Computed values

## ZnInGaO4 in R3m, Cr on Ga's site, in the growth that favours it most
r2SCAN with HSE06 band edges results
formation energy with Fermi level at valence band top (charge +3): -2.01 eV
formation energy with Fermi level at valence band top (charge +2): -1.75 eV
formation energy with Fermi level at valence band top (charge +1): -0.94 eV
formation energy with Fermi level at valence band top (charge 0): 1.02 eV
formation energy with Fermi level at valence band top (charge -1): 4.66 eV

## triclinic Ge4SeS3 in P-1, No. 2, arsenic-on-germanium substitution, site 2i at 0.11 0.25 0.12, in the growth that favours it most
r2SCAN+rVV10 with HSE06 band edges results
formation energy with Fermi level at valence band top (charge +1): 0.31 eV
formation energy with Fermi level at valence band top (charge 0): 1.42 eV
formation energy with Fermi level at valence band top (charge -1): 2.24 eV

## monoclinic YPu2I6 in C2/m, No. 12
r2SCAN+rVV10 results
exfoliation energy: 13.4 meV/Å²
exfoliation energy: 68 meV/atom
layer states at Fermi level: 0.71 per eV per atom
layer work function: 3.78 eV
layer net moment: 12.57 μB per formula unit

## Cs3YF6 in I4/mmm, (112) surface, ending in F over 2 F, from the bulk band edges
r2SCAN results
electron affinity: 1.2 eV

## wurtzite ZnO, magnesium-on-zinc substitution paired with the oxygen vacancy
r2SCAN results
transition level above valence band (+2/0): 0.80 eV

## monoclinic Sn5Te6 in C2/m, No. 12, (131) surface plane, outermost layer Sn5Te6, subsurface Sn5Te6
r2SCAN+rVV10 results
tensile surface stress averaged over directions: 0.4 N/m

## tetragonal perovskite BaTiO3, niobium-on-titanium substitution
HSE06 results
remark: further charges may be stable; By its imaginary polar vibration the perfect crystal would distort at 0 K, and these numbers are for the undistorted form
transition level above valence band (+1/0): 3.35 eV
transition level below conduction band (+1/0): 0.00 eV

## Y0.75Al1.25O3 in R-3c, No. 167, randomly mixed alloy
r2SCAN results
remark: The cell didn't keep the structure that is given, since its atoms moved up to 1.3 Å from their sites, so its values are those of a distorted form
volume: 11 Å³ per atom

## δ-Mn2GeO4
r2SCAN+U results
nearest neighbours (Ge–O): 1.87 Å
nearest neighbours (Mn–O): 2.14 Å

## hexagonal Ta5N6 in P6_3/mcm, No. 193, dilute Cu impurity
r2SCAN results
remark: it replaces Ta
heat of solution at saturation: -0.10 eV
change of volume: -0.8 Å³ per solute atom

## hexagonal Li2Ba2SbAs in P-6m2, No. 187, carbon-on-arsenic substitution
r2SCAN+rVV10 with HSE06 band edges results
zero phonon line (hole capture at charge -1): 0.83 eV
relaxation energy (hole capture at charge -1): 0.36 eV
mean phonon energy (hole capture at charge -1): 25 meV
lower bound on the Huang Rhys factor (hole capture at charge -1): 14.0
classical barrier to nonradiative capture (hole capture at charge -1): 0.16 eV
emission peak if radiative (hole capture at charge -1): 0.47 eV

## tetragonal beta-Bi2O3
r2SCAN with HSE06 band edges results
n type limit below conduction band: 0.00 eV

## 4M-YSeF, oxygen-on-fluorine substitution, site 2e at 0.55 0.25 0.04, in the growth that favours it most
r2SCAN with HSE06 band edges results
formation energy with Fermi level at valence band top (charge 0): 1.38 eV
formation energy with Fermi level at valence band top (charge -1): 1.42 eV

## monoclinic Na2Zn(OH)4 in P2_1/c, No. 14, (010) surface plane, outermost layer H, subsurface O, OH2, Na and OH, from the bulk band edges
HSE06 results
ionization potential: 6.7 eV

## tetragonal Si2BAs in I-42d, No. 122, (101) surface plane, outermost layer Si, subsurface As, from the bulk band edges
r2SCAN results
electron affinity: 4.5 eV

## orthorhombic BeSnAsP in I2_12_12_1, No. 24, (110) surface plane, outermost layer As, subsurface BeSn, from the bulk band edges
HSE06 results
electron affinity: 4.0 eV